Simulation summary

a collision-limit estimate on r2SCAN-D4//PBE0-D3(BJ) gives the gas-phase reaction HfEt(NMe2)3 → Hf(NMe2)3 + Et (remark: not checked against measurements) a log10 of an upper bound on the high-pressure rate constant in s⁻¹ (200 °C) of -11.5, a log10 of an upper bound on the high-pressure rate constant in s⁻¹ (300 °C) of -6.1 and a log10 of an upper bound on the high-pressure rate constant in s⁻¹ (400 °C) of -2.3. ωB97M-V/C-PCM//B3LYP-D4 gives the aqueous oxidation of the Si-Si bond of SiH-Si across the dimer of a nine-atom cage cut from Si(100) and capped with H (a cluster model of silicon) by H2O2 (microsolvated by 3 additional H2O, c(etchant) = 1 mol/L, oxidation in multiple steps) (remark: this method missed its lab check; the change with temperature is unreliable) a log10 of the Eyring rate per bond in s⁻¹ (80 °C, 1 mol/L of etchant) of -7.5. PBEsol + defect scattering theory gives a Cd substitutional in molybdenum [Im-3m] a residual resistivity in the dilute limit of 5.67 μΩ cm per at.%. ωB97M-V/SMD//B3LYP-D4 with no outer waters predicts that the neutral complex [Ag(C2H3O2)(H2O)2] in water (distorted T-shaped, singlet, ligand bound by 1 carboxyl O; ligand, in any protonation state: acetate) has an intrinsic atomic orbital charge on Ag of 0.72 e, an intrinsic atomic orbital charge on the acetate ligand of -0.84 e, a mean intrinsic atomic orbital charge per water ligand of 0.06 e and an intrinsic atomic orbital charge on the most positive H of 0.433 e. ωB97X-D3(BJ) predicts that gaseous Ta(NH2)2 (name: diamidotantalum) has a Ta-N distance (center to ligand) of 1.951 Å and a N-Ta-N angle of 137 degrees. BEEF-vdW on rescaled rev-vdW-DF2 geometries gives substitutional Cu at a site 3.8 Å below the Ir(100) surface (remark: the same calculation in rev-vdW-DF2 missed its lab check on pure metals; the real surface reconstructs, unlike this one) a substitution energy (Cu taken from solid Cu, Ir returned to solid Ir) of 0.49 eV. r2SCAN+rVV10 predicts that trifluoroacetylacetone (enol) adsorbed on Si(100)-(2×1), with one H on each dimer atom (non-dissociative adsorption, θ = 0.85 nm⁻²) (remark: at best metastable, as a reacted form is lower in r2SCAN+rVV10) has a net Bader charge on the adsorbate of -0.04 e and a vacuum level shift on adsorption of -0.23 eV. CCSD(T)//ωB97X-D3(BJ) gives the polar dissociation of an isolated SnCl3(OH) molecule to SnCl2(OH)⁺ and Cl⁻ by electron impact (remark: not checked against measurements) a thermochemical threshold energy at 0 K of 8.57 eV. DD-PBE0 gives N_O in amorphous In-Ga-Zn-O (In:Ga:Zn = 2:1:2) (O site originally coordinated by two Zn at 1.93 and 1.93 Å and two In at 2.16 and 2.22 Å) (remark: a learned potential made the glass; not checked against measurements, and a related check on crystals missed; a single hole may be bound too weakly; one site in one model) an effective correlation energy U of -0.12 eV. hybrid DFT (HSE06) gives a Ni substitutional on Ga in monoclinic gallium oxide (charge -1, spin 1, on the Ga site with 6 O at a mean 2.00 Å, about Cs symmetry, nucleus: O with 2 Ga at 1.80 to 1.90 Å and 1 Ni at 2.03 Å, 2.03 Å from the atom with the most spin, mean of 2 alike) a net p spin on the atom (in its PAW sphere) of 0.034 electrons. DFT (r2SCAN) gives an Al substitutional on Ga in hexagonal gallium nitride (defect charge of 0) (remark: such values missed their lab check) an initial-state N 1s binding-energy shift from the perfect crystal (mean over 4 atoms 1.9 Å from the defect's centre) of -0.20 eV and an initial-state N 1s binding-energy shift from the perfect crystal (one atom 3.2 Å from the defect's centre) of -0.03 eV. DFT (r2SCAN) gives magnesium oxide [Fm-3m] (tensile axis ∥ [100], all other σij = 0) (remark: past the first instability in r2SCAN) a transverse strain (along [010], at 12.5% tensile strain) of -2.2 %, a transverse strain (along [010], at 15% tensile strain) of -2.5 %, a transverse strain (along [010], at 17.5% tensile strain) of -2.8 %, a transverse strain (along [010], at 20% tensile strain) of -3.1 % and a transverse strain (along [010], at 22.5% tensile strain) of -3.4 %.